pristine W(110), reaction [C6H5N]H* + SiH(NMe2)3 → [C6H5N]SiH(NMe2)2* + HNMe2 (SiH(NMe2)3 = tris(dimethylamino)silane) at a full inhibitor layer of aniline (bound by aniline → C6H6N* + ½ H2; 2.7 per nm²), 1.48 nm² cell | r2SCAN+rVV10 | Bader charge of the reacting H atom at the transition state: 0.45 e | Bader charge of the reacting Si atom at the transition state: 2.99 e
clean TiN (100) facet, reaction [CHO2]* + Mo(CO)6 → [CHO2]Mo(CO)5* + CO at a full inhibitor layer of HCOOH (bound by HCOOH → CHO2* + ½ H2; 5.6 per nm²), 1.78 nm² cell, gas at 10 Pa | transition-state theory on optB88-vdW//r2SCAN+rVV10 (remark: not checked against measurements; from a constrained structure, not a true saddle; its electronic state is in doubt; with estimated vibrations) | log10 of the net rate per site in s⁻¹, ignoring competing reactions (150 °C): -18.4 | log10 of the net rate per site in s⁻¹, ignoring competing reactions (250 °C): -15.3 | log10 of the net rate per site in s⁻¹, ignoring competing reactions (350 °C): -13.1
a-HfO2 with a surface OH coverage of 6.7 per nm², full inhibitor layer of (3-aminopropyl)triethoxysilane (bound by APTES + H* → SiC7H18NO2* + C2H6O), 1.19 nm² cell, 1.7 molecules per nm² | ωB97M-V//r2SCAN+rVV10 (remark: r2SCAN+rVV10 missed its lab check on layers' densities and losses; one patch of a glass that a learned potential made) | mean reaction energy per molecule: -1.60 eV
pristine Ru(0001), reaction Hf(NMe2)4 → Hf(NMe2)3* + NMe2* (Hf(NMe2)4 = tetrakis(dimethylamido)hafnium) at a full inhibitor layer of p-toluidine (bound by toluidine → C7H8N* + ½ H2; 1.9 per nm²), 1.57 nm² cell | r2SCAN+rVV10 (remark: not checked against measurements; the inhibitors move aside, over an unknown barrier) | reaction energy (from the separated reactants to the adsorbed products): 0.18 eV
a-SiO2 with a surface OH coverage of 4.1 per nm², reaction O-H* + MoCl5 → O-MoCl4* + HCl at a full inhibitor layer of (dimethylamino)dimethyl(3,3,3-trifluoropropyl)silane (bound by SiMe2(C2H4CF3)(NMe2) + H* → SiC5H10F3* + C2H7N; 2.1 per nm²), 1.45 nm² cell | rev-vdW-DF2//r2SCAN+rVV10 (remark: not checked against measurements; an unconfirmed saddle; one patch of a glass that a learned potential made; the slab has a lower form) | transition-state energy (relative to the separated reactants): 0.70 eV | activation barrier (from the adsorbed state): 1.20 eV | shift of the transition-state energy by the inhibitor (inhibited less uninhibited surface, each at its best site): 1.01 eV
bare Cu(111), reaction Ru(tmm)(CO)3 → Ru(tmm)(CO)2* + CO* (Ru(tmm)(CO)3 = tricarbonyl(trimethylenemethane)ruthenium) at a full inhibitor layer of butanoic acid (bound by nPrCOOH → C4H7O2* + ½ H2; 6.1 per nm²), 1.48 nm² cell | r2SCAN+rVV10 (remark: not checked against measurements; a product has no bond to the surface, and might desorb; a surface atom is drawn up, over an unknown barrier; the inhibitors move aside, over an unknown barrier) | reaction energy (from the separated reactants to the adsorbed products): 2.52 eV